First-principles data

According to DFT (r2SCAN), the (021) face of Co3Zr2Si5 in Ibam has a γ_surf of 2.05 J/m2. At the DFT (r2SCAN) level, the (210) face of L21 SnZrCo2 shows a γ_surf of 2.14 J/m2. According to DFT (r2SCAN), the (10-11) face of Sn3Ba in P6_3/mmc has a γ_surf of 0.35 J/m2. According to r2SCAN+rVV10, the (100) surface of K2Zn5As4 in Cmcm has a γ_surf of 0.54 J/m2. At the r2SCAN+rVV10 level, the (010) surface of ZnIn2GeN4 in Pc shows a γ_surf of 1.55 J/m2. According to DFT-PBEsol, the (310) face of Zn3Ta in Pm-3m has a γ_surf of 2.21 J/m2. According to DFT-PBEsol, the (01-18) face of Al2Ir3Ti3 in R3m has a γ_surf of 2.20 J/m2. According to DFT-PBEsol, the (103) surface of Th5AsS4 in Immm has a γ_surf of 1.20 J/m2. At the r2SCAN+rVV10 level, the (102) face of CuNi2Ti in Pmmn (spin-paired calculation) shows a γ_surf of 2.66 J/m2. At the DFT (r2SCAN) level, the (110) face of Cd7Hg16Mg8SrS32 in I-42m shows a γ_surf of 0.39 J/m2. At the r2SCAN+rVV10 level, the (201) face of CdAg2GeTe2Se2 in C2 shows a γ_surf of 0.42 J/m2. At the DFT (r2SCAN) level, the (100) face of In6Cu6Y in Immm shows a γ_surf of 1.02 J/m2. According to DFT (r2SCAN), the (0001) surface of KZnAs in P63/mmc (remark: may be polar) has a γ_surf of 0.85 J/m2. At the DFT (r2SCAN) level, the (001) face of NiMo2WB3 in Cmcm (spin-paired calculation) shows a γ_surf of 3.31 J/m2. According to r2SCAN+rVV10, the (110) surface of CuMg3Hg12S16 in I-43m has a γ_surf of 0.45 J/m2. At the r2SCAN+rVV10 level, the (100) face of Al2ZnGeN4 in Pmn2_1 shows a γ_surf of 2.43 J/m2. At the DFT (r2SCAN) level, the (331) face of Ni4MgGd in F-43m shows a γ_surf of 1.82 J/m2. At the DFT (r2SCAN) level, the (101) face of CuZrHfSi4 in Cmcm shows a γ_surf of 1.89 J/m2. According to DFT (r2SCAN), the (11-20) surface of Ti2IrGa3 in P63/mmc has a γ_surf of 1.47 J/m2. According to DFT (r2SCAN), the (001) surface of Ir4Zn3Si in I4/mmm has a γ_surf of 2.30 J/m2. At the DFT (r2SCAN) level, the (11-22) face of BeTaB in P-6m2 shows a γ_surf of 3.78 J/m2. At the DFT (r2SCAN) level, the (110) face of InCu2BS4 in I-4 shows a γ_surf of 0.86 J/m2. According to r2SCAN+rVV10, the (100) face of MgY3O in Pm-3m has a γ_surf of 1.21 J/m2. According to RPBE, the (01-12) surface of PdAu in R-3m has a γ_surf of 0.81 J/m2. According to DFT (r2SCAN), the (001) face of AuPdY in Cmcm has a γ_surf of 1.21 J/m2. According to r2SCAN+rVV10, the (110) surface of Mg2ZnS3 in Cmc21 has a γ_surf of 0.67 J/m2. According to DFT (r2SCAN), the (110) face of ScAsS in P4/nmm has a γ_surf of 0.63 J/m2. At the DFT (r2SCAN) level, the (101) surface of K2Hf2O5 in Pnna shows a γ_surf of 0.93 J/m2. At the r2SCAN+U level, the (110) face of MoAl2O6 in P4_2/mnm shows a γ_surf of 0.82 J/m2. According to DFT (r2SCAN), the (021) face of V47LaN24 in Cm has a γ_surf of 2.45 J/m2. According to DFT (r2SCAN), the (010) face of TiHf2N in C222_1 has a γ_surf of 2.35 J/m2. According to DFT (r2SCAN), the (221) surface of Sc5Ir4Si10 in P4/mbm has a γ_surf of 1.61 J/m2.